Computed values

With PBEsol at r2SCAN's lattice, we obtain for an Al substitutional on Ge next to a H interstitial (Al<sub>Ge</sub>–H<sub>i</sub>) in alpha-quartz GeO<sub>2</sub> (charge 0, C1 symmetry, local vibrational mode: the 2nd highest of 6, a bend or wag of H across its bond to O) a harmonic frequency ω of 1182 cm⁻¹.